Calculated properties

We ran LDA+SOC on SiGa (F-43m) and found that its DOS within ~0.2 eV of E_F is 0.562 states/eV per atom and its average band velocity magnitude at E_F is 7.825 10⁵ m/s.